Simulation summary

PBEsol predicts that VMnRuCo in F-43m has a lowest optical phonon at the zone centre (negative if imaginary) of 201.8 cm⁻¹.
PET-MAD-S 1.6 (machine-learned potential) predicts that MgZnSc4Se8 in No. 216 has a transverse speed of sound in a polycrystal of 2.506 km/s and an elastic Debye temperature of 287.8 K.
HSE06 predicts that Zn6S3Se2Te in No. 21 has a lattice constant a of 5.640 Å, a lattice constant b of 16.86 Å and a lattice constant c of 5.643 Å.
PBEsol gives a neutral As vacancy (site 1 of 2) in In3PAs2 in P21 (24-atom cell, from the pure elements) a defect formation energy of 2.31 eV.
PBEsol+DMFT gives a neutral Cu vacancy in Cu2MnZrS4 in No. 42 (32-atom host supercell) a largest lasting moment of a d shell in the paramagnet of 4.590 μB and a largest instantaneous moment of a d shell of 4.639 μB.
HSE06 predicts that the (0001) surface of Ti3AsSe3 in P63/m (3.5 Å film) (remark: doubtful: this k-mesh is coarse for a metal) has an electron affinity of 4.53 eV.
PBEsol predicts that a neutral Hf vacancy (3-fold site) in Hf4SiC2 in P21/m (28-atom cell) has a density of states within about 0.4 eV of the Fermi level of 0.449 states/eV per atom.
r2SCAN+D3(BJ) predicts that a two-dimensional (2D) nanosheet of Sn3Ge2S5Se5 in No. 8 (2-layer-thick film) has a cleavage energy of 0.33 J/m².